Computed values

- CsFeSnO4 (Imm2): PBE+U unit-cell edge length a 6.161 angstrom, b 9.250 angstrom, lattice constant c 10.59 angstrom
- AuSbS2 (P4mm), +1.2% [110] uniaxial strain: PBE+D3(BJ) unit-cell edge length a 4.906 angstrom, lattice constant c 3.591 angstrom, D_calc 7.355 g/cm3, mean distance to the closest neighbouring atom 2.520 angstrom, shortest Sb–neighbor distance in the first coordination shell 2.698 angstrom, longest Sb–X distance (X = first-shell neighbor) 2.698 angstrom
- Os2B3C (Pmn2_1), under 12 GPa pressure: GGA-PBE unit-cell edge length a 2.812 angstrom, b 8.232 angstrom, lattice constant c 4.565 angstrom, D_calc 13.35 g/cm3, mean distance to the closest neighbouring atom 1.860 angstrom, shortest B–neighbor distance in the first coordination shell 1.665 angstrom
- SnGeSi2O8 (I-4m2): GGA-PBEsol unit-cell edge length a 6.277 angstrom, lattice constant c 6.098 angstrom, D_calc 5.191 g/cm3, mean distance to the closest neighbouring atom 1.697 angstrom